First-principles data

We ran r2SCAN+rVV10 on orthorhombic Ir2NiPtSi4 in Amm2, orthorhombic and found that its calculated band-gap energy is 0.00 eV.

When orthorhombic Co2NiPt in Cmmm, orthorhombic is calculated with LDA (remark: doubtful: it includes the strain energy of another functional's geometry), the enthalpy of formation is 0.07 eV atom⁻¹.

When YScBN3 in I4mm is calculated with LDA, the calculated band-gap energy is 0.00 eV.

When tetragonal CaIn2Si2 in P4mm, tetragonal ((001) in-plane biaxial strain of +3%) is calculated with PBEsol, the a-axis length is 4.480 angstrom, the cell length c is 7.014 angstrom, the ρ is 3.845 g/cm^3, the mean nearest-neighbour distance is 2.790 angstrom, the minimum distance from Si to its nearest neighbors is 2.705 angstrom and the maximum first-shell bond length around silicon is 3.250 angstrom.